amorphous InGaZnO4 generated with a cooling rate of 270 K/ps, In atom (neighbours O at 2.05, 2.16, 2.20, 2.21, 2.28 and 2.30 Å; nearest metal Zn at 2.73 Å; 4.7 Å from the defect) at an O vacancy (charge +1; the missing O was bonded to 1 In, 1 Ga and 2 Zn; nearest metals Ga at 1.7 Å, In at 2.4 Å, Zn at 2.4 Å, Zn at 2.9 Å and Zn at 3.4 Å) by r2SCAN meta-GGA (remark: a learned potential made the glass; the structure isn't a minimum in HSE06; this form is never the stable one in HSE06) => site-projected s spin magnetisation (PAW sphere) 0.001 electrons, n_p↑ − n_p↓ within the atomic PAW sphere 0.001 electrons, d spin density integrated over the atom's PAW sphere 0.001 electrons
In-Ga-O in the amorphous phase (In:Ga at. ratio 1:1), In atom (neighbours O at 2.07, 2.15, 2.16 and 2.44 Å; nearest metal Ga at 3.32 Å; 2.15 Å from the defect) with the most spin in its sphere at an O vacancy (charge +1; the missing O was bonded to 2 In and 1 Ga; nearest metals In at 2.1 Å, In at 2.3 Å, Ga at 3.3 Å, In at 3.4 Å and In at 3.6 Å) by LAK on r²SCAN geometries (remark: a learned potential made the glass; it may ionize in a larger cell; this form is never the stable one in HSE06) => site-projected s spin magnetisation (PAW sphere) 0.159 electrons, n_p↑ − n_p↓ within the atomic PAW sphere 0.067 electrons, d spin density integrated over the atom's PAW sphere -0.006 electrons
a-In–Ga–Zn–O with cation ratio In:Ga:Zn = 1:3:2, O atom (neighbours Ga at 1.97 Å (which has 5 O), Ga at 2.01 Å (4 O), Zn at 2.03 Å (5 O), In at 2.14 Å (6 O); 2.66 Å from the defect) at an O vacancy (charge +1; the missing O was bonded to 1 In and 2 Ga; nearest metals Ga at 1.8 Å, Ga at 1.8 Å, In at 2.5 Å, Ga at 3.0 Å and Zn at 3.2 Å) by r2SCAN meta-GGA (remark: a learned potential made the glass; this form is never the stable one in HSE06) => site-projected s spin magnetisation (PAW sphere) 0.004 electrons, n_p↑ − n_p↓ within the atomic PAW sphere 0.049 electrons
Ga2O3 with an amorphous structure, O atom (neighbours Ga at 1.82 Å (which has 3 O), Ga at 1.85 Å (5 O), Ga at 2.06 Å (5 O); 3.77 Å from the defect) at interstitial H (charge 0; as a hydroxyl; nearest metals Ga at 2.4 Å, Ga at 2.6 Å, Ga at 2.6 Å, Ga at 3.2 Å and Ga at 3.2 Å) by r2SCAN meta-GGA (remark: a learned potential made the glass; this form is never the stable one in HSE06) => site-projected s spin magnetisation (PAW sphere) 0.007 electrons, n_p↑ − n_p↓ within the atomic PAW sphere 0.047 electrons
a-In–Ga–Zn–O with cation ratio In:Ga:Zn = 1:2:1, In atom (neighbours O at 2.10, 2.10, 2.11, 2.13 and 2.20 Å; nearest metal Ga at 2.98 Å; 5.59 Å from the defect) at an O vacancy holding one H (charge 0; as H on metal; the missing O was bonded to 1 In, 1 Ga and 1 Zn; nearest metals Ga at 1.8 Å, In at 2.1 Å, Zn at 2.5 Å, Ga at 2.9 Å and Zn at 3.1 Å) by HSE06 on r²SCAN geometries (remark: a learned potential made the glass; it may ionize in a larger cell; this form is never the stable one in HSE06) => site-projected s spin magnetisation (PAW sphere) 0.007 electrons, n_p↑ − n_p↓ within the atomic PAW sphere 0.004 electrons, d spin density integrated over the atom's PAW sphere 0.001 electrons
a-In–Ga–Zn–O with cation ratio In:Ga:Zn = 1:4:1, H atom (neighbours Ga at 1.57 Å (which has 3 O), Zn at 1.66 Å (4 O); nearest O at 2.24 and 2.65 Å) at an O vacancy holding one H (charge 0; as H on metal; the missing O was bonded to 1 In, 2 Ga and 1 Zn; nearest metals Ga at 1.8 Å, Zn at 2.1 Å, In at 2.3 Å, Ga at 2.5 Å and Ga at 3.5 Å) by r2SCAN meta-GGA (remark: a learned potential made the glass; it may ionize in a larger cell; this form is never the stable one in HSE06) => site-projected s spin magnetisation (PAW sphere) 0.003 electrons
a-In–Ga–Zn–O with cation ratio In:Ga:Zn = 1:3:6, Zn atom (neighbours O at 1.99, 2.04 and 2.06 Å; H at 1.71 Å; nearest metal Ga at 3.13 Å; 1.71 Å from the defect) at an O vacancy holding one H (charge 0; as H on metal; the missing O was bonded to 4 Zn; nearest metals Zn at 2.0 Å, Zn at 2.0 Å, Zn at 2.0 Å, Zn at 2.2 Å and Zn at 3.2 Å) by r2SCAN meta-GGA (remark: a learned potential made the glass; it may ionize in a larger cell; this form is never the stable one in HSE06) => site-projected s spin magnetisation (PAW sphere) -0.004 electrons, n_p↑ − n_p↓ within the atomic PAW sphere 0.001 electrons, d spin density integrated over the atom's PAW sphere 0.008 electrons
amorphous In-Ga-Zn oxide (In:Ga:Zn = 1:1:4), Zn atom (neighbours O at 1.94, 1.95 and 2.06 Å; nearest metal Zn at 2.71 Å; 1.71 Å from the defect) at an O vacancy (charge +1; the missing O was bonded to 1 In and 2 Zn; nearest metals Zn at 1.6 Å, Zn at 1.7 Å, Zn at 2.7 Å, In at 3.0 Å and In at 3.1 Å) by LAK on r²SCAN geometries (remark: a learned potential made the glass; it may ionize in a larger cell; this form is never the stable one in HSE06) => site-projected s spin magnetisation (PAW sphere) 0.052 electrons, n_p↑ − n_p↓ within the atomic PAW sphere 0.048 electrons, d spin density integrated over the atom's PAW sphere 0.013 electrons